Computed values

Formula, Symmetry, Method, Screened Coulomb repulsion μ
Ni12Zn3GaN3, R-3m, a calculation of the electrons' pair interaction (RPA screening on LDA's bands), 0.50